Formula	Space group	Method	Remark	Result
La2CoScO6	Fm-3m, #225	r2SCAN+U	-	11 component of the elastic stiffness tensor in Voigt notation 400 GPa; 12 component of the elastic stiffness tensor in Voigt notation 95.0 GPa; 44 component of the elastic stiffness tensor in Voigt notation 85.6 GPa
K2CeEr2S6	C2/m, #12	r2SCAN+rVV10	-	average volume per atom 27.5 Å3/atom
LaAu2AlSn	P4/nmm, #129	r²SCAN	-	density of states at the Fermi energy including spin-orbit interaction 0.36 per eV per atom
La5Si2B8	P4/mbm, #127	r²SCAN	-	ε_2^inter(3 eV) 8.5; ε_2^inter(5 eV) 9.2
KSnVSe4	Pm, #6	r2SCAN+rVV10 shifted to the HSE06 gap	-	calculated E_onset − E_g 0.18 eV; direct absorption edge (α = 10 μm⁻¹) 1.67 eV; α at 589 nm (direct transitions only) 4.1 per μm; photovoltaic efficiency limit of a 0.5 μm film from direct optical transitions 27.3 %
ScZrTi	P-6m2, #187	r²SCAN	-	local magnetic moment on Sc -0.05 Bohr magnetons; local magnetic moment on Zr -0.13 Bohr magnetons; local magnetic moment on Ti 0.59 Bohr magnetons
Mg3Al4Ge2	P-62m, #189	r²SCAN	-	ε_2^inter(0.5 eV) 50; ε_2^inter(0.75 eV) 19; ε_2^inter(1 eV) 18; ε_2^inter(1.25 eV) 32; ε_2^inter(1.5 eV) 39; ε_2^inter(2 eV) 44
Bi5TiNbWO15	C2, #5	r²SCAN	-	enthalpy of formation -2.05 eV atom⁻¹
Zn2Br3Cl	Pmm2, #25	r2SCAN+rVV10	-	effective electron mass in the b direction 0.30 m_e; electron mass parallel to the a-axis 0.33 m_e; electron mass parallel to the c-axis 0.35 m_e
SrPt2Zn2	I4/mmm, #139	r²SCAN	-	11 component of the elastic stiffness tensor in Voigt notation 144 GPa; 12 component of the elastic stiffness tensor in Voigt notation 54.8 GPa; 13 component of the elastic stiffness tensor in Voigt notation 81.3 GPa; 33 component of the elastic stiffness tensor in Voigt notation 193 GPa; 44 component of the elastic stiffness tensor in Voigt notation 36.2 GPa; 66 component of the elastic stiffness tensor in Voigt notation 33.7 GPa
SrIr2Ga2B	P4/mmm, #123	r²SCAN	-	calculated E_gap 0.00 eV
La2Pt4GaAs3	P-4m2, #115	r²SCAN	-	reflectance (λ = 450 nm) 44 %; reflectance (λ = 550 nm) 44 %; reflectance (λ = 633 nm) 49 %; reflectance (λ = 650 nm) 49 %
YPbH	P-6m2, #187	r²SCAN	-	ρ × λ (worst axis) 75.9 ×10⁻¹⁶ Ω m²
KCN4HO5	Cc, #9	r²SCAN	-	enthalpy of formation -0.49 eV atom⁻¹
Fe(C4H4N8)(SCN)2·2H2O	P-1, #2	r2SCAN+rVV10	-	energy offset between the first and second valence bands 0.05 eV
AlCr2Te4	Fd-3m, #227	r2SCAN+rVV10	-	average Bader volume of Al 9.8 Å^3; average Bader volume of Cr 12.7 Å^3; average Bader volume of Te 38.4 Å^3
AcCo4O8	C2/m, #12	r2SCAN+U	One compound that might be among its lowest competing phases, Ac4Co6O19 (structure by analogy, space group I23, with 29 atoms in its primitive cell), went uncalculated, so the energy above the hull may be too low	energy above hull (E_hull) 36 meV atom⁻¹
Fe2PSe3	Pm	r²SCAN	-	largest spin magnetic moment in an atom-centered sphere 1.08 Bohr magnetons
PbCuScSeS2	Cmcm, #63	r2SCAN shifted to the HSE06 gap	-	long-wavelength refractive index 3.06; high-frequency dielectric constant 9.39; n at 589 nm 3.55; optical birefringence (λ → ∞) 0.095; birefringence at 589 nm 0.186; direct absorption edge (α = 1 μm⁻¹) 2.16 eV
PbCoTc2O8	C2/m, #12	r2SCAN+U	-	enthalpy of formation -1.49 eV atom⁻¹
Li2SrUF8	I-4	r2SCAN+U	-	average Bader volume of Li 3.1 Å^3; average Bader volume of Sr 15.9 Å^3; average Bader volume of U 15.6 Å^3; average Bader volume of F 15.1 Å^3
TlCoCrF6	Cm, #8	HSE06	-	calculated E_gap 3.82 eV
Sr3Mn2MoO9	P-3m1	r2SCAN+U	-	enthalpy of formation -2.63 eV atom⁻¹
KCeIn2Br6	R3, #146	r2SCAN+U shifted to the HSE06 gap	-	long-wavelength refractive index 1.79; high-frequency dielectric constant 3.21; n at 589 nm 1.83; optical birefringence (λ → ∞) 0.017; birefringence at 589 nm 0.020; reciprocal dispersive power 27
Sr3Zn4Ga2	C2/m, #12	r²SCAN	-	modulus of rigidity 23.1 GPa; modulus of elasticity 58.6 GPa; lateral contraction ratio ν 0.27; density ρ 5.07 g/cc; inverse volume compressibility 42.2 GPa; universal elastic anisotropy (A_U) 1.1
Pd5AlSi	P4/mmm	r²SCAN	-	occupation n_4d per Pd atom 9.3; normalized first moment of the occupied Pd 4d projected density of states about E_F -2.98 eV; occupation n_3p per Al atom 1.9; normalized first moment of the occupied Al 3p projected density of states about E_F -3.71 eV; occupation n_3p per Si atom 2.7; normalized first moment of the occupied Si 3p projected density of states about E_F -4.05 eV
BaSn4Te5	Immm, #71	r2SCAN+rVV10	-	average Bader volume of Ba 27.8 Å^3; average Bader volume of Sn 26.9 Å^3; average Bader volume of Te 41.4 Å^3
Na3Ho2SbSe6	C2/m, #12	r2SCAN+rVV10	-	nearest-neighbour Ho–Se distance 2.85 Å; nearest-neighbour Sb–Se distance 2.87 Å; nearest-neighbour Na–Se distance 2.98 Å
RbK5Br6	C2/m, #12	r2SCAN+rVV10	-	energy above hull (E_hull) 3 meV atom⁻¹; crystal binding energy relative to isolated atoms 3.17 eV atom⁻¹; density ρ 2.94 g/cc
RbNp2Cl8	P-1, #2	r2SCAN+U	-	principal component of the electric field gradient at the rubidium site -1.83 ×10²¹ V/m²; η of the EFG at Rb 0.25; magnitude of the Rb quadrupole coupling constant 5.92 MHz; highest Rb NQR frequency 2.99 MHz
LaSeF	Pnma, #62	r2SCAN+rVV10	-	linear pressure coefficient of E_g 18.0 meV/GPa; calculated band-gap deformation potential dE_g/d ln V -1.12 eV; inverse volume compressibility 62.2 GPa
Na2In2TeS6	C2/m, #12	r²SCAN	-	energy above hull (E_hull) 32 meV atom⁻¹; crystal binding energy relative to isolated atoms 3.22 eV atom⁻¹; density ρ 3.86 g/cc; formation energy per atom including spin-orbit coupling -0.768 eV atom⁻¹